Simulation summary

Within r2SCAN meta-GGA, AuPt$_3$Si$_4$Sr$_2$ (P$\bar{4}$m2, no. 115) is found to have an electrons per atom (filled shells, Pt 5d) of 9.0, a band centre from the Fermi level (filled shells, Pt 5d) of -4.09 eV, an electrons per atom (filled shells, Au 5d) of 9.6, a band centre from the Fermi level (filled shells, Au 5d) of -5.59 eV, an electrons per atom (filled shells, Si 3p) of 3.0 and a band centre from the Fermi level (filled shells, Si 3p) of -3.65 eV. FeCuZn4 (C2/m) was studied in r2SCAN meta-GGA, where its resistivity times mean free path along worst axis equals 15.4 ×10⁻¹⁶ Ω m². Within r2SCAN meta-GGA, ScTi2AlN (P4/mmm) is found to have a field gradient Vzz (N) of 0.70 ×10²¹ V/m², a field gradient's asymmetry (N) of 0.00, a quadrupole coupling size (N) of 0.344 MHz and a highest NQR line (N) of 0.258 MHz. CaMn$_3$O$_{24}$Sr$_7$Ti$_5$ (Cm, no. 8) was studied in r²SCAN+U, where its distance to the next valence band of its spin equals 0.00 eV.